DFT results

Calculations on trigonal Mg₂SbCl [P3m1] with r2SCAN (remark: doubtful: it includes the strain energy of another functional's geometry) yield a ΔHf of -0.97 eV per atom.
Calculations on rhombohedral Sc₃InN₄ [R3̄m] with PBEsol yield a ΔHf of -1.51 eV per atom.
Calculations on orthorhombic Fe₆CoPd [Amm2] with SCAN (remark: doubtful: it includes the strain energy of another functional's geometry) yield a ΔHf of -0.10 eV per atom.
With SevenNet-0 (machine-learned potential), we obtain for monoclinic In₅AlP₆ [Pm] a ΔHf of -0.28 eV per atom.
With PBEsol, we obtain for HfW5N6 [P-31m] (remark: doubtful: it includes the strain energy of another functional's geometry) a ΔHf of -0.80 eV per atom.
Calculations on W3ZrS4Se4 [P3m1] with PBE+D3(BJ) yield a ΔHf of -0.84 eV per atom.
Calculations on trigonal Si₅C₃Ge₂ [P3m1] with SCAN (remark: doubtful: it includes the strain energy of another functional's geometry) yield a ΔHf of 0.15 eV per atom.
Calculations on rhombohedral PbSi₄C₃Ge₂ [R3m] with LDA (remark: doubtful: it includes the strain energy of another functional's geometry) yield a ΔHf of 0.13 eV per atom.
With PBE, we obtain for tetragonal Ba₂ScNbO₆ [P4/mmm] a ΔHf of -3.10 eV per atom.
With PBE+U, we obtain for orthorhombic LaCo₂Bi₂O₇ [Cmc2₁] a ΔHf of -1.96 eV per atom.
With PET-OMat-S (machine-learned potential), we obtain for LuMn2Sb2 [P-3m1] a ΔHf of -0.18 eV per atom.
Calculations on rhombohedral PdCo [R3̄m] with vdW-DF-cx (remark: not the ground state) yield a ΔHf of 0.18 eV per atom.
With revPBE, we obtain for Ag6InSn [Pmm2] (remark: doubtful: it includes the strain energy of another functional's geometry) a ΔHf of 0.06 eV per atom.
Calculations on Cr2FeRuN [P4/mmm] with r2SCAN yield a ΔHf of 0.10 eV per atom.
Calculations on hexagonal HgMgSe₂ [P6₃mc] with r2SCAN+rVV10 (remark: doubtful: it includes the strain energy of another functional's geometry) yield a ΔHf of -0.82 eV per atom.
Calculations on rhombohedral InAlZnO₄ [R3m] with PBEsol yield a ΔHf of -2.13 eV per atom.
With SevenNet-l3i5 (machine-learned potential), we obtain for tetragonal RbLaZr₂S₆ [P4/mmm] a ΔHf of -1.57 eV per atom.
With r2SCAN+D3(BJ), we obtain for rhombohedral NbSSe [R3m] a ΔHf of -1.13 eV per atom.
With PBE, we obtain for cubic YAl₃N₄ [Pm3̄m] a ΔHf of -1.10 eV per atom.
Calculations on trigonal Ti₂NbMoN₄ [P3m1] with SevenNet-l3i5 (machine-learned potential) yield a ΔHf of -1.11 eV per atom.
Calculations on rhombohedral LuAl₃O₆ [R3] with PBEsol (remark: doubtful: it includes the strain energy of another functional's geometry) yield a ΔHf of -3.19 eV per atom.
With LDA, we obtain for orthorhombic Pb₃Zr₂TiO₉ [Amm2] (remark: doubtful: it includes the strain energy of another functional's geometry) a ΔHf of -2.70 eV per atom.
Calculations on Sn3Pb3Si2 [P3m1] with r2SCAN+rVV10+SOC yield a ΔHf of 0.29 eV per atom.
With rSCAN, we obtain for RuMo2Si6 [P-3m1] (remark: doubtful: it includes the strain energy of another functional's geometry) a ΔHf of -0.09 eV per atom.
Calculations on trigonal Cu₂SSe [P3m1] with MACE-MPA-0 (machine-learned potential) yield a ΔHf of -0.17 eV per atom.
With PBE, we obtain for La2TiN2S2 [P-6m2] a ΔHf of -1.22 eV per atom.
With r2SCAN, we obtain for orthorhombic B₂NAs [Imm2] (remark: doubtful: it includes the strain energy of another functional's geometry) a ΔHf of 0.32 eV per atom.
With PBEsol, we obtain for orthorhombic NiAuSn₈ [C222] (remark: doubtful: it includes the strain energy of another functional's geometry) a ΔHf of -0.14 eV per atom.
With MACE-MPA-0 (machine-learned potential), we obtain for orthorhombic ScTaGa₂ [Pmmm] a ΔHf of -0.35 eV per atom.
Calculations on orthorhombic SrCaZrMnO₆ [Pmmm] with PBEsol yield a ΔHf of -2.82 eV per atom.
With PBE+D3, we obtain for orthorhombic SnGe₂O₆ [C222] (remark: doubtful: it includes the strain energy of another functional's geometry) a ΔHf of -1.44 eV per atom.
With PBE, we obtain for orthorhombic Cr₄Nb₂Ge₅ [Ibam] a ΔHf of -0.16 eV per atom.